First-principles data

crystal	space group	system	method	result	experiment
TaV3Co4Ge4	Cm	-	DFT (PBEsol)	formation energy from the elements -0.40 eV/atom	-
CsRb3Cu2Sn2	Pm	biaxial ε∥ = -0.5%, (010) plane	PET-OMat-S (machine-learned potential)	cell volume per atom 41.1 A^3/atom	-
Ir2AgCu4	R3m	-	DFT (r2SCAN)	crystal density 13.31 g/cm³; mean NN distance 2.565 Å; lattice parameter a 2.670 Å; c lattice constant 45.24 Å; mean bond length between the Ir site and its 12 nearest neighbours 2.687 Å	-
Cs3SO4H	P-43m	-	hybrid DFT (HSE06)	VRH Poisson's ratio 0.263; vL (polycrystal) 2.953 km s⁻¹; transverse acoustic velocity vT in polycrystalline form 1.675 km s⁻¹; Debye temperature derived from elastic moduli 191.9 K	-
H4SnNBr3	R3	-	MACE-MPA-0 (machine-learned potential)	K0 11 GPa	-
LuPd4	I4/m	-	DFT (r2SCAN)	K0 151 GPa	-
MgSn3	P4/mmm	-	DFT (PBEsol)	N(E) within ~0.4 eV of EF 0.486 states/eV per atom; maximum phonon frequency at Γ (simulation cell) 151.2 1/cm	-
Y4BiSb3	Cmmm	-	DFT (PBEsol)	cell volume per atom 29.0 A^3/atom	-
LiAgSc2Se4	I-4	-	MACE-MPA-0 (machine-learned potential)	formation energy from the elements -1.20 eV/atom	-
PbHfS3	R-3	-	hybrid DFT (HSE06)	calculated bandgap energy 1.84 eV	-
Cu	Fm-3m	-	MACE-MPA-0 (machine-learned potential)	K0 131 GPa	bulk modulus 140 GPa (293 K, soft)
PtNi4	I4/m	+2.4% biaxial strain in the (001) plane, other dimensions held	BLYP	N(E) within ~0.2 eV of EF 1.558 states/eV per atom; electron spin polarization in an energy window around EF -76.09 %; highest spin magnetic moment among all atomic sites 0.663 μ_B	-
CsRbCa2As2	P4mm	-	DFT (r2SCAN)	orientationally averaged effective hole mass (harmonic average) 0.985 m_e	-
ZrTa2C	Cmmm	-	MACE-MPA-0 (machine-learned potential)	cell volume per atom 16.3 A^3/atom	-
VCrMnGe	F-43m	-	PET-OMat-S (machine-learned potential)	Voigt–Reuss–Hill shear modulus 96.27 GPa; Hill-averaged Young's modulus 241.8 GPa; elastic stiffness constant C11 257.4 GPa; elastic stiffness constant C12 118.6 GPa; elastic stiffness constant C44 119.9 GPa; VRH Poisson's ratio 0.256	-
Tl2LiTiCl6	P-3m1	on the lattice of K2LiTiCl6	DFT (PBEsol)	N(E) within ~0.2 eV of EF 0.601 states/eV per atom; electron spin polarization in an energy window around EF 100 %; highest spin magnetic moment among all atomic sites 0.808 μ_B	-